compound, case, functional, remark, result
amorphous HfO2 surface with OH at an areal density of 6.7 nm⁻², "Cl atom (bonded to Al; accepting an H bond from O; one of 2 alike) of intact adsorbed AlCl3, adsorbate coverage of 0.84 per nm²", PBEsol ΔSCF on r2SCAN+rVV10 geometries, "not checked against measurements; one small patch, and a learned potential made the glass; a bond of the surface opens", Cl 2p3/2 binding energy shift relative to Cl bonded to Al in gas-phase AlCl3 -2.32 eV
clean α-Al2O3(0001), "Cl atom (in Cl5Si2; bonded to Si, and to Al of the surface; Cl-Si 2.20 Å, Cl-surface Al 2.51 Å; one of 2 alike) of reacted Si2Cl6 (split into Cl5Si2 (on Al and O) and Cl (on Al)), adsorbate coverage of 0.73 per nm²", r2SCAN ΔSCF on r2SCAN+rVV10 geometries, not checked against measurements; other products may be lower, Cl 2p3/2 binding energy shift relative to Cl bonded to Si in gas-phase Si2Cl6 -2.11 eV; initial-state term of ΔEB(Cl 2p3/2) relative to Cl attached to Si in Si2Cl6 gas -0.92 eV; final-state term of ΔBE(Cl 2p3/2) vs. gas-phase Si2Cl6 (reference Cl bonded to Si) -1.19 eV
clean (0001) surface of ruthenium, "Cl atom (bonded to 3 Ru of the surface; one of 2 alike) of the adsorbed product of the step SiH2Cl* → SiH2* + Cl* (earlier: SiH2Cl2 dissociates at its bond to Cl), adsorbate coverage of 0.99 per nm²", RPBE ΔSCF on r2SCAN+rVV10 geometries, "not checked against measurements; two H had left the Si atom beforehand, which the equation doesn't show; the product may have lower forms", Cl 2p3/2 binding energy plus the adsorbate-free surface's work function minus the 2p3/2 binding energy of Cl bonded to Si in gaseous SiH2Cl2 -2.71 eV
amorphous InGaZnO4 surface with OH at an areal density of 6.9 nm⁻², "Cl atom (bonded to In of the surface; accepting an H bond from O) of reacted SiMe3Cl (split into C3H9Si (on O) and Cl (on In)), adsorbate coverage of 0.86 per nm²", r2SCAN ΔSCF on r2SCAN+rVV10 geometries, "not checked against measurements; one small patch, and a learned potential made the glass; the surface is metastable, as it has a lower form; other products may be lower", Cl 2p3/2 core-electron binding energy (CEBE) shift referenced to Cl attached to Si in an isolated Si(CH3)3Cl molecule -1.74 eV; initial-state part of the Cl 2p3/2 shift (relative to Cl bonded to Si in gaseous SiMe3Cl) -0.27 eV; final-state (screening) part of the Cl 2p3/2 shift (relative to Cl bonded to Si in gaseous SiMe3Cl) -1.47 eV
α-cristobalite SiO2(101) slab with single (Q3) silanols at a coverage of 4.9 nm⁻², "Cl atom (in Cl2H2NZr; bonded to Zr; one of 2 alike) of the adsorbed product of the step O-ZrCl3* + NH3 → O-ZrCl2(NH2)* + HCl (earlier: ZrCl4 binds at O-H and loses Cl as HCl), adsorbate coverage of 0.61 per nm²", r2SCAN ΔSCF on r2SCAN+rVV10 geometries, not checked against measurements; the product may have lower forms, Cl 2p3/2 binding energy shift relative to Cl bonded to Zr in gas-phase ZrCl4 -1.31 eV; initial-state term of ΔEB(Cl 2p3/2) relative to Cl attached to Zr in ZrCl4 gas -0.80 eV; final-state term of ΔBE(Cl 2p3/2) vs. gas-phase ZrCl4 (reference Cl bonded to Zr) -0.51 eV
Si-terminated bare CoSi2(111) surface (outermost trilayer Si-Co-Si), "Cl atom (bonded to Hf; one of 2 alike) of intact adsorbed HfCl4, adsorbate coverage of 0.91 per nm²", PBEsol ΔSCF on r2SCAN+rVV10 geometries, "not checked against measurements; at best metastable, as a reacted form is lower", Cl 2p3/2 binding energy plus the adsorbate-free surface's work function minus the 2p3/2 binding energy of Cl bonded to Hf in gaseous HfCl4 -2.61 eV
"Ir(111), with a quarter layer of O in fcc hollows (2×2)", "Cl atom (bonded to Ir of the surface) of reacted Cl2 (split into 2 × Cl (on Ir)), coverage 0.98 per nm²", RPBE ΔSCF on r2SCAN+rVV10 geometries, not checked against measurements; other products may be lower, "change in Cl 2p3/2 binding energy from that of Cl bonded to Cl in Cl2 vapour, after adding the surface's pre-adsorption work function -5.39 eV"
half-monolayer (2×1) phase of O in triply coordinated sites on Mo(110), "Cl atom (in Cl4Ta; bonded to Ta, and to Mo of the surface) of reacted TaCl5 (split into Cl4Ta (on Mo and O) and Cl (on Mo)), adsorbate coverage of 0.89 per nm²", PBEsol ΔSCF on r2SCAN+rVV10 geometries, not checked against measurements; other products may be lower, Cl 2p3/2 CLS w.r.t. site-averaged Ta-bound Cl in TaCl5(g) (adsorbate-free surface WF added) -1.80 eV
clean (001)-oriented C54 TiSi2 surface, "Cl atom (bonded to Ti of the surface; one of 2 alike) of reacted SiH2Cl2 (split into SiH2 (on Si and Ti) and 2 × Cl (on Ti)), adsorbate coverage of 0.64 per nm²", PBEsol ΔSCF on r2SCAN+rVV10 geometries, "not checked against measurements; the thin slab distorts; the surface is metastable, as it has a lower form; other products may be lower", Cl 2p3/2 binding energy plus the adsorbate-free surface's work function minus the 2p3/2 binding energy of Cl bonded to Si in gaseous SiH2Cl2 -4.55 eV
clean (110) surface of tungsten, "Cl atom (in Cl2Si; bonded to Si, and to W of the surface) of reacted Si2Cl6 (split into ClSi (on W), Cl2Si (on W) and 3 × Cl (on W)), adsorbate coverage of 0.88 per nm²", r2SCAN ΔSCF on r2SCAN+rVV10 geometries, not checked against measurements; other products may be lower, "Cl 2p3/2 binding energy plus the adsorbate-free surface's work function minus the 2p3/2 binding energy of Cl bonded to Si in gaseous Si2Cl6 -2.96 eV; Cl 2p3/2 XPS shift due to initial-state effects, relative to Si-bound Cl in Si2Cl6 vapor, after adding the work function of the surface without adsorbate -0.16 eV; final-state contribution to the Cl 2p3/2 core-level shift relative to Cl bonded to Si in gas-phase Si2Cl6, with the work function of the adsorbate-free surface added -2.80 eV"
"Si(100)-(2×1) with two H atoms per dimer, one at each end", "Cl atom (bonded to Si of the surface) of reacted ClF3 (split into Cl (on Si) and 3 × F (on Si)), adsorbate coverage of 0.85 per nm²", PBEsol ΔSCF on r2SCAN+rVV10 geometries, not checked against measurements; other products may be lower, ΔBE(Cl 2p3/2) vs. gas-phase ClF3 (reference Cl bonded to 3 F) -8.79 eV
clean (110) surface of NiAl, "Cl atom (bonded to Al and 2 Ni of the surface) of reacted SiHCl3 (split into Cl2HSi (on Ni) and Cl (on Al and Ni)), adsorbate coverage of 1.08 per nm²", r2SCAN ΔSCF on r2SCAN+rVV10 geometries, not checked against measurements; other products may be lower, "Cl 2p3/2 binding energy plus the adsorbate-free surface's work function minus the 2p3/2 binding energy of Cl bonded to Si in gaseous SiHCl3 -2.89 eV; Cl 2p3/2 XPS shift due to initial-state effects, relative to Si-bound Cl in SiHCl3 vapor, after adding the work function of the surface without adsorbate 0.47 eV; final-state contribution to the Cl 2p3/2 core-level shift relative to Cl bonded to Si in gas-phase SiHCl3, with the work function of the adsorbate-free surface added -3.36 eV"
AlN(10-10) with one OH adsorbed at each top-layer Al site and one H at each top-layer N site, "Cl atom (no bond to the surface; accepting an H bond from N, accepting 2 H bonds from O) of reacted HCl (split into Cl (with no bond to the surface) and H (on O)), adsorbate coverage of 1.08 per nm²", PBEsol ΔSCF on r2SCAN+rVV10 geometries, "not checked against measurements; the surface is metastable, as it has a lower form; other products may be lower", Cl 2p3/2 binding energy shift relative to Cl bonded to H in gas-phase HCl -4.71 eV
clean (111) surface of rhodium, "Cl atom (in Cl4Mo; bonded to Mo, and to Rh of the surface; one of 2 alike) of the adsorbed product of the step MoCl5 → MoCl4* + Cl*, adsorbate coverage of 1.01 per nm²", r2SCAN ΔSCF on r2SCAN+rVV10 geometries, not checked against measurements; the product may have lower forms, "Cl 2p3/2 binding energy plus the adsorbate-free surface's work function minus the 2p3/2 binding energy of Cl bonded to H in gaseous HCl -3.86 eV; Cl 2p3/2 XPS shift due to initial-state effects, relative to H-bound Cl in HCl vapor, after adding the work function of the surface without adsorbate 0.48 eV; final-state contribution to the Cl 2p3/2 core-level shift relative to Cl bonded to H in gas-phase HCl, with the work function of the adsorbate-free surface added -4.34 eV"
clean β-Si3N4(0001) slab, "Cl atom (in BCl2; bonded to B) of reacted BCl3 (split into BCl2 (on N and Si) and Cl (on Si)), adsorbate coverage of 0.67 per nm²", PBEsol ΔSCF on r2SCAN+rVV10 geometries, "not checked against measurements; the surface is metastable, as it has a lower form; other products may be lower", Cl 2p3/2 binding energy shift relative to Cl bonded to B in gas-phase BCl3 -0.61 eV
clean (111) surface of copper, "Cl atom (bonded to 3 Cu of the surface) of reacted Si(nPr)Cl3 (split into C3H7Cl2Si (on Cu) and Cl (on Cu)), adsorbate coverage of 1.14 per nm²", RPBE ΔSCF on r2SCAN+rVV10 geometries, not checked against measurements; other products may be lower, "core-level Cl 2p3/2 binding-energy shift (relative to Cl bonded to Si in gaseous Si(nPr)Cl3, after adding the adsorbate-free surface's work function) -3.07 eV"
clean NiSi(010) surface (indexed in Pnma with b as the shortest axis), "Cl atom (in Cl3OW; bonded to W, and to Ni of the surface; one of 2 alike) of reacted WOCl4 (split into Cl3OW (on Ni and Si) and Cl (on Si)), adsorbate coverage of 0.89 per nm²", RPBE ΔSCF on r2SCAN+rVV10 geometries, "not checked against measurements; the thin slab distorts; the surface is metastable, as it has a lower form; other products may be lower", Cl 2p3/2 binding energy plus the adsorbate-free surface's work function minus the 2p3/2 binding energy of Cl bonded to W in gaseous WOCl4 -2.90 eV
"hydroxylated monoclinic ZrO2(-111), with 4.5 bridging OH per nm²", "Cl atom (in Cl2HHfO; bonded to Hf, and to Zr of the surface) of the adsorbed product of the step O-HfCl3* + H2O → O-HfCl2(OH)* + HCl (earlier: HfCl4 binds at O-H and loses Cl as HCl), coverage 0.75 per nm²", HSE06 ΔSCF on r2SCAN+rVV10 geometries, not checked against measurements; the product may have lower forms, Cl 2p3/2 binding energy shift relative to Cl bonded to Hf in gas-phase HfCl4 -2.60 eV